DFT results

formula	symmetry	case	method	remark	result
discandium carbide	Pnnm	-	r²SCAN	-	DOS near EF (about ±0.2 eV) 0.711 states/eV per atom; energy difference ΔE with respect to the R-3m phase 90.89 meV atom⁻¹
VCo	Pm-3m	-	AM05+SOC	-	DOS near EF (about ±0.2 eV) 1.181 states/eV per atom; max. atomic spin moment ms 1.211 μ_B; maximum on-site orbital magnetic moment (absolute value) 0.041 μ_B
Mg2PH	R-3m	-	TASK	-	calculated energy gap 0.31 eV
CuAl2S3Br	Cm	-	r²SCAN	doubtful	hole conductivity effective mass (directional harmonic mean) 1.573 m0
K2TaNbO6	Imm2	-2% biaxial strain in the (010) plane	r²SCAN	doubtful: two programs disagree under PBEsol	shortest bond length from O to its first coordination sphere 1.968 angstrom; maximum distance from O to its first-shell neighbors 2.012 angstrom
Co2NiGe2	R3m	under 8 GPa	MACE-MPA-0 (machine-learned potential)	-	lowest optical-branch frequency at the BZ center (negative for an imaginary mode) 141.9 cm^-1
Au3AlGa2Se6	C2/m	-	WC	doubtful: it includes the strain energy of another functional's geometry	formation energy from the elements -0.32 eV atom⁻¹
Ca4La4IrRu	I4/mmm	-	r²SCAN	-	lowest optical-branch frequency at the BZ center (negative for an imaginary mode) -46.44 cm^-1
TiMo3	Immm	-	r²SCAN+rVV10	-	DOS near EF (about ±0.2 eV) 0.618 states/eV per atom; mean magnitude of the group velocity on the Fermi surface 5.198 10⁵ m/s
CsSrH2F	P4/mmm	+1% biaxial strain in the (001) plane	PBEsol	-	volume per atom 22.2 A^3/atom
BeZnTe2	R3m	-1.2% biaxial strain parallel to (0001)	r²SCAN	-	calculated smallest valence-to-conduction band gap at the same k-point 2.570 eV
CsCo2P2	I4/mmm	-0.8% uniaxial strain along [001]	LDA	-	calculated energy gap 0.00 eV
RhCuAs	F-43m	-	vdW-DF3-opt1	-	lowest optical-branch frequency at the BZ center (negative for an imaginary mode) 156.6 cm^-1
La2C2N4ClF	Pm	-	vdW-DF2	-	calculated energy gap 2.99 eV
Sr2AuN	R3m	-	evGW0@r²SCAN	-	calculated smallest valence-to-conduction band gap at the same k-point 1.081 eV
CuHSe	P-1	-	r²SCAN+D3(BJ)	-	formation energy from the elements -0.03 eV atom⁻¹
Zn2Ga2Sn2BiSb5	C2	-	r²SCAN+SOC	-	volume per atom 31.3 A^3/atom
La4Ti2MgZnN2	I4/mmm	-	PBEsol+SOC	-	magnetic moment 0.25 μB/atom
ordered Cs0.5Rb0.5AuClF2	Cm	-	PBEsol	without LO-TO splitting	highest Γ-point phonon frequency 582 cm^-1
Ca8SnGeP2	I4/mmm	-	r²SCAN	-	DOS near EF (about ±0.4 eV) 0.361 states/eV per atom; maximum zone-centre vibrational frequency of the computational cell 224.2 cm^-1; energy of mixing ΔE_mix (reference states: Ca4GeP and Ca4SnP, both in space group P4/mmm) 3.564 meV atom⁻¹
InGa3AsBi3	Amm2	+1% biaxial strain in the (001) plane, other dimensions held	r²SCAN+rVV10	-	energy difference ΔE with respect to the unstrained lattice 1.958 meV atom⁻¹; average in-plane stress (tensile positive) 1.000 GPa
K2SCl4	I4/mmm	-	r²SCAN	-	effective mass of electrons 0.84 m0
ZnPS3	R-3	-	vdW-DF2	-	formation energy from the elements -0.49 eV atom⁻¹
Ti3Sn2S5Se5	P3m1	under 8 GPa	rVV10	-	DOS near EF (about ±0.4 eV) 0.307 states/eV per atom